Relaxed structures from a DFT study of these cases:
- the sublimation Ir2(cod)2Cl2(s) → Ir2(cod)2Cl2(g); molecular crystal
- the sublimation 1/2 Ir2(cod)2Cl2(s) → IrC8ClH12(g); molecular crystal
- solid Ir2(cod)2Cl2; molecular crystal
- gaseous Ir2(cod)2Cl2
- gaseous IrC8ClH12, the monomer of Ir2(cod)2Cl2

They can include metastable forms, forms that only their symmetry keeps from distorting, and reference structures, such as a clean host or a free molecule. Many lattices were held, and may come from another functional.

The crystal (IrC8ClH12), relaxed in rev-vdW-DF2 with the lattice free:
{"group": "Pbca", "cell": {"a": 13.295, "b": 16.206, "c": 15.177}, "sites": [["C", "8c", 0.012, 0.1457, 0.5058], ["C", "8c", 0.0174, 0.1625, 0.9898], ["C", "8c", 0.0254, 0.7009, 0.8403], ["C", "8c", 0.0355, 0.713, 0.3592], ["C", "8c", 0.0456, 0.6331, 0.9069], ["C", "8c", 0.0715, 0.682, 0.4485], ["C", "8c", 0.1072, 0.197, 0.5185], ["C", "8c", 0.1089, 0.215, 0.0098], ["C", "8c", 0.132, 0.0371, 0.7449], ["C", "8c", 0.1426, 0.5378, 0.1847], ["C", "8c", 0.1459, 0.0203, 0.2535], ["C", "8c", 0.15, 0.5493, 0.6862], ["C", "8c", 0.1901, 0.0264, 0.832], ["C", "8c", 0.2024, 0.5217, 0.6007], ["C", "8c", 0.2179, 0.543, 0.1174], ["C", "8c", 0.2195, 0.0297, 0.3218], ["Cl", "8c", 0.1373, 0.219, 0.2988], ["Cl", "8c", 0.1996, 0.7382, 0.1432], ["H", "8c", 0.0045, 0.6704, 0.5802], ["H", "8c", 0.0227, 0.5739, 0.8773], ["H", "8c", 0.0325, 0.085, 0.4782], ["H", "8c", 0.0361, 0.6826, 0.7712], ["H", "8c", 0.0363, 0.6756, 0.044], ["H", "8c", 0.0393, 0.0971, 0.9977], ["H", "8c", 0.052, 0.6723, 0.3032], ["H", "8c", 0.052, 0.0471, 0.7597], ["H", "8c", 0.0709, 0.0456, 0.2667], ["H", "8c", 0.073, 0.5726, 0.1725], ["H", "8c", 0.0731, 0.5697, 0.6702], ["H", "8c", 0.1177, 0.6263, 0.4389], ["H", "8c", 0.1216, 0.7282, 0.4787], ["H", "8c", 0.1277, 0.6279, 0.919], ["H", "8c", 0.1397, 0.5012, 0.3818], ["H", "8c", 0.1462, 0.0055, 0.0557], ["H", "8c", 0.1563, 0.0934, 0.7097], ["H", "8c", 0.1777, 0.1653, 0.502], ["H", "8c", 0.1805, 0.1876, 0.9883], ["H", "8c", 0.188, 0.6034, 0.7147], ["H", "8c", 0.1942, 0.0593, 0.3832], ["H", "8c", 0.1997, 0.5811, 0.0596], ["H", "8c", 0.2129, 0.0875, 0.8585], ["H", "8c", 0.235, 0.5756, 0.5659], ["Ir", "8c", 0.1187, 0.247, 0.1438], ["Ir", "8c", 0.2418, 0.1202, 0.2236]]}

A free molecule (16 C, 2 Cl, 24 H and 2 Ir atoms), relaxed in rev-vdW-DF2:
44
pbc="F F F"
H -2.569 -3.203 -2.461
H -4.158 -2.997 -1.736
H 0.883 -2.228 -1.013
H -0.071 -3.577 -1.645
H -4.431 -0.803 -2.495
H -3.455 -1.442 -3.823
H -0.974 -2.24 -3.42
H 0.612 -1.503 -3.223
H 3.447 -0.581 1.812
H 2.377 -0.956 0.455
H 2.097 2.33 4.411
H 3.165 1.679 3.174
H 3.463 0.925 -0.422
H 3.666 1.711 1.139
H 2.818 3.9 2.341
H 1.193 3.986 3.032
H -3.176 -2.37 0.315
H -0.794 -2.422 0.665
H -2.76 0.888 -2.685
H -0.375 0.546 -2.59
H 0.844 -1.028 2.274
H 0.454 0.722 3.883
H 1.45 2.099 -0.796
H 0.691 3.826 0.706
Cl -1.873 -0.061 1.959
Cl -1.541 2.19 -0.33
C -3.198 -2.487 -1.908
C -0.105 -2.491 -1.426
C -3.437 -1.21 -2.74
C -0.347 -1.675 -2.711
C 2.591 -0.195 1.224
C 2.146 2.064 3.344
C 2.952 1.134 0.531
C 1.885 3.321 2.49
C -2.551 -2.166 -0.563
C -1.133 -2.195 -0.355
C -2.419 -0.128 -2.442
C -1.002 -0.334 -2.4
C 1.357 -0.074 2.093
C 1.128 0.966 3.052
C 1.707 1.973 0.263
C 1.243 2.991 1.157
Ir -1.785 -0.197 -0.438
Ir -0.014 1.311 1.303

A free molecule (8 C, 1 Cl, 12 H and 1 Ir atoms), relaxed in rev-vdW-DF2:
22
pbc="F F F"
H -0.544 -1.349 -1.403
H 1.002 -2.181 -1.514
H -1.253 2.395 -0.998
H -1.508 0.972 -2.016
H 1.253 -2.416 0.81
H -0.51 -2.494 0.709
H -1.942 -0.431 -0.128
H -2.506 1.115 0.501
H 2.164 -0.121 -1.56
H 0.987 1.988 -1.702
H 0.601 -0.851 2.492
H -0.861 1.051 2.182
Cl 2.212 1.7 2.738
C 0.457 -1.411 -0.947
C -1.027 1.32 -1.082
C 0.361 -1.831 0.534
C -1.611 0.585 0.142
C 1.175 -0.073 -1.084
C 0.483 1.175 -1.159
C 0.3 -0.636 1.458
C -0.588 0.503 1.271
Ir 1.353 0.991 0.754
